First-principles data

Task: estimate the DD-r2SCAN result for the Pd_{Si} defect in alpha-quartz SiO2 in #154 (net spin 1 μB at charge +1 and 2 μB at charge 0) (remark: the spin is unsure; a lower state was found).
Answer: (+/0) defect level above the top of the valence band 2.12 eV and (+/0) defect level below the bottom of the conduction band 8.46 eV

Q: What does r2SCAN-D4//ωB97X-D3(BJ) give for gaseous Ni(CO)3(OH2) (name: aquatricarbonylnickel) (remark: not checked against measurements)?
A: The vertical electron affinity is 0.58 eV, the AEA (anion consists of loosely bound fragments) is 1.49 eV and the vertical detachment energy of the anion (weakly bound fragments) is 1.83 eV.

Task: estimate the DD-PBE0 on r2SCAN+rVV10 geometries result for the 4-formula-unit SrTiO3 perovskite supercell with 1 Ge substituted for Ti (stress-free, space group P4/m) (remark: not checked against measurements).
Answer: calculated band gap E_g 3.54 eV

Q: What does rev-vdW-DF2 on r2SCAN+rVV10 geometries give for the reaction Si-O + HF → Si-F + H-O of one molecule with one Si-O bond in H-free amorphous silicon oxycarbide with 9 at.% C (Si42C10O64 model) (lowest found in a search over such bonds) (remark: barely checked against measurements; the glass is a bond-switching model; probably about 0.2 eV too low, to judge by coupled cluster on molecules)?
A: The energy of the transition state with respect to the separated reactants (free molecule and glass) is 0.07 eV.

Q: What does rev-vdW-DF2//r2SCAN+rVV10 give for HfCl4 adsorbed on the β-Si3N4(0001) surface bearing 6.0 F and 6.0 NH groups per nm² (coverage 0.67 per nm², intact) (remark: not checked against measurements)?
A: The energy of adsorption, negative when adsorption is favorable is -0.49 eV.

Task: estimate the r²SCAN result for Ga on Zr's site in monoclinic ZrO2 in P21/c (charge -1, atom: O with 3 Zr at 2.07 to 2.13 Å, 2.7 Å from the defect).
Answer: ground-state q_Bader(O) -1.31 e and Δq_Bader(O) relative to the pristine bulk 0.05 e

Task: estimate the r2SCAN-D4//ωB97X-D3(BJ) result for gaseous SnMe2I2 (name: diiododimethyltin) (remark: not checked against measurements; probably a little low, as the bonds to iodine come out too short).
Answer: negative-ion vertical detachment energy 2.62 eV

Task: estimate the transition-state theory on HSE06-D3(BJ)//r2SCAN+rVV10 result for the reaction SiH3CH3(g) → SiH2CH3* + H* (dissociative adsorption) at two neighbouring rebonded atoms at a step's foot (bare Si and bare Si) on otherwise H-covered Si(001)-2×1 with rebonded SB steps (4.73 nm² cell) (remark: r2SCAN+rVV10 missed its lab check on barriers; the saddle may be that of another motion).
Answer: common logarithm of the rate constant in s⁻¹ for the adsorbed reactant to cross the barrier at 800 °C 11.7 and common logarithm of the rate constant in s⁻¹ for the adsorbed reactant to cross the barrier at 1000 °C 11.8

Task: estimate the rev-vdW-DF2//r2SCAN+rVV10 result for the reaction AsH3(g) + H* → AsH2* + H2(g) (exchange with a surface group; the molecule's H atom bonds to the surface group's H atom, and the rest of the molecule stays on the surface) at a surface P atom on H-terminated GaP(001)-(2×2) (one H on each dimer, 1.18 nm² cell) (remark: not checked against measurements).
Answer: activation energy from the adsorbed state 1.21 eV, transition state energy with respect to the isolated reactants 0.96 eV, E_a,rev (from adsorbed products) 0.71 eV and E_a,overall incl. desorption (largest energy increase from any state to a later one) 1.21 eV

Q: What does r2SCAN+rVV10 give for the reaction Hf-O + H2O → Hf-OH + H-O of one molecule with one Hf-O bond in non-crystalline HfO2 (at one 2.08 Å bond picked for a low transition state, with the attacked Hf bonded to 6 O, and the leaving O to 3 Hf at angles of 106° and 147° to the bond, at the transition state) (remark: a learned potential made the glass; other bonds change too; the attacked bond doesn't fully break)?
A: The imaginary frequency (rest of the glass fixed) is 103 cm^-1, the r(Hf_attacked–O_leaving) is 2.22 angstrom, the Hf–O distance (attacked atom to the molecule's O) is 2.26 angstrom, the separation between the incoming molecule's O and the transferred H is 1.34 angstrom and the interatomic distance between the departing O and the migrating H is 1.12 angstrom.

Q: What does HSE06 give for the F_{As} defect in zincblende GaAs (in its lowest form at each charge)?
A: The minimum principal component of the elastic dipole tensor for q = 0 (positive = expansive) is -12.1 eV, the second-largest principal component of the elastic dipole tensor for charge state 0 (positive if the defect expands the lattice) is -6.9 eV and the highest principal component of the elastic dipole tensor, P_max (charge state 0, positive for expansion of the host) is 1.9 eV.

Task: estimate the B3LYP-D4/C-PCM result for the aqueous oxidation of the Si-Si bond of SiH2(OH)-Si(SiH3)(GeH3)2 (a cluster model of SiGe) by peracetic acid (3 further explicit waters, etchant at 1 mol/L, multistep oxidation) (remark: this method missed its lab check).
Answer: ΔG at 25 °C from the lower to the upper of the two points defining the ωB97M-V barrier 72.9 kJ mol⁻¹

Q: What does r²SCAN give for an H atom (neighbours Ga at 1.68 Å (which has 2 O), Ga at 1.90 Å (4 O); nearest O at 2.32 and 2.45 Å) at an O vacancy holding one H (charge -1; as H on metal; the missing O was bonded to 4 Ga; nearest metals Ga at 1.2 Å, Ga at 1.5 Å, Ga at 3.2 Å, Ga at 3.4 Å and Ga at 3.4 Å) in amorphous Ga2O3 (a-Ga2O3) (remark: such values missed their lab check, which had only other elements; a learned potential made the glass; metals trap two of the electrons, and in HSE06 such forms are almost never as stable as charge +1)?
A: The C_Q (e²qQ/h) of ²H is 0.062 MHz and the quadrupole asymmetry parameter η is 0.26.

Q: What does LDA give for polar orthorhombic (Pca21) HfO2 with Ta on 12.5% of the cation sites and N on 6.25% of the anion sites (stress-free, one quasi-random Hf28Ta4O60N4 cell)?
A: The mean static k value at fixed strain is 22.7, the static dielectric tensor component ε_11 at fixed strain, with 1 along the long axis a is 20.6, the b-axis static k value at fixed strain is 24.5 and the static dielectric constant along the polar c axis at fixed strain is 22.9.

Q: What does r2SCAN+rVV10 give for trichloro(cyclopentadienyl)hafnium adsorbed on a full inhibitor layer of bis(dimethylamino)dimethylsilane (bound by SiMe2(NMe2)2 → SiC6H17N2* + ½ H2; 1.9 per nm²), less one molecule per cell, on bare Ru(0001) surface (1.57 nm² cell)?
A: The nearest-neighbour distance from the molecule's Cl to surface Ru is 2.43 angstrom, the nearest-neighbour distance from the molecule's Hf to surface Ru is 2.62 angstrom, the z(Hf, precursor) − z(top heavy atom, undisturbed layer) is -2.4 angstrom and the sum of the Bader net atomic charges over the adsorbed molecule is -0.48 e.

Q: What does r2SCAN+rVV10//rev-vdW-DF2 give for the reaction Ni(tmeda)* → Ni* + tmeda* on Ni/Si-terminated NiSi(111) (tmeda: tetramethylethylenediamine) (remark: the same calculation in rev-vdW-DF2 missed its lab check)?
A: The forward barrier E_a,fwd, referenced to the adsorbed reactant is 1.09 eV.